Computed values

According to harmonic transition-state theory on rev-vdW-DF2, the dissociation of adsorbed SiN into adsorbed N and Si on Ru(10-15) (remark: this method missed its lab check on barriers) has a log10 of the forward rate constant in s⁻¹ at 200 °C of 4.9, a log10 of the forward rate constant in s⁻¹ at 300 °C of 6.3, a log10 of the forward rate constant in s⁻¹ at 400 °C of 7.3 and a log10 of the site-normalized backward rate constant in s⁻¹ at unit coverages, 300 °C of 0.5.
At the optB88-vdW//rev-vdW-DF2 level, H(ads) on Mo(321) predosed with F to 10.8 atoms per nm² (slab area 1.11 × 10⁻¹⁴ cm² per cell) (remark: the same calculation in rev-vdW-DF2 missed its lab check on clean surfaces) shows a formation energy w.r.t. H$_2$ gas of -0.21 eV and a shift in adsorption energy vs. the clean surface (positive if weaker) of 0.55 eV.
At the r2SCAN level, Si-terminated C40 TaSi2(10-11) with a flat, clean surface (cut with its top layer 0.50 Å above the next (Si/Ta) layer, primitive surface cell) shows an outermost interlayer spacing change (+ expansion, − contraction) of 11.6 %.
According to LAK on r2SCAN geometries, an O atom (bonded to 3 In; 3.11 Å from the defect) at an O vacancy holding one H (charge -1; as H on metal; the missing O was bonded to 3 In; nearest metals In at 1.4 Å, In at 1.9 Å, In at 2.3 Å, In at 3.1 Å and In at 3.8 Å) in In$_2$O$_3$ in the amorphous phase (remark: such values missed their lab check; a learned potential made the glass; metals trap two of the electrons, and in HSE06 such forms are almost never as stable as charge +1) has a ¹⁷O C_Q of 4.82 MHz.
At the PBEsol ΔSCF on r2SCAN geometries level, the germanium-fluorine pair (GeGa–FN) in GaN (charge +1, atom: N with 3 Ga at 1.94 to 1.97 Å and 1 Ge at 1.98 Å, 2.0 Å from the defect) (remark: such values missed their lab check) shows a N 1s XPS chemical shift relative to the defect-free host of 0.35 eV.
At the rev-vdW-DF2 level, an ordered monolayer of the thiol C11H24OS (R-SH → RS* + H*, R = 11-hydroxyundecyl, H* on a surface anion) on clean Cu$_2$O(111) (areal density 4.84 nm⁻², 3-molecule supercell) (remark: this kind of calculation missed its lab check; such changes were mostly too negative; a non-stoichiometric surface may be more stable; the molecules pull a cation off the surface, and may etch it) shows a surface-dipole contribution to the work function change on coating (vacuum-level step, no band bending) of -0.60 eV.
According to transition-state theory on r2SCAN+rVV10, the reaction SiHCl3(g) → SiHCl2* + Cl* (dissociative adsorption) at the two atoms of one dimer (bare Si and bare Si) on hydrogen-covered Si(001)-(2×1) surface, apart from the reaction site, with one tin atom in the nearest equivalent top-layer site that has no bond to the reaction site (slab model with a 2.36 nm² lateral cell) (remark: this method missed its lab check on barriers) has a log10 of the rate coefficient in s⁻¹ for crossing the barrier out of the adsorbed state at 800 °C of 11.0 and a log10 of the rate coefficient in s⁻¹ for crossing the barrier out of the adsorbed state at 1000 °C of 11.1.
According to LAK, Ti$_2$ReB$_2$ in P4/mbm, tetragonal (cell and coordinates from the r²SCAN meta-GGA) has a Fermi velocity averaged over the Fermi surface of 5.87 ×10⁵ m/s.